P-3m1 hexagonal La2O3 (0001) film, free-standing, 6 cation layers, indexed on a 3.9 × 3.9 × 6.1 Å cell, 2×2 cell, bare, doped with 1 Hf for La and 1 N for O per 53 Å² cell, dopants in the outermost cation layer by one-shot HSE06 on r2SCAN+rVV10 orbitals and geometries (remark: the same calculation in r2SCAN+rVV10 missed its lab check; includes a lasting rearrangement of the host) -> segregation energy from the film's middle (negative if favorable) -1.135 eV per Hf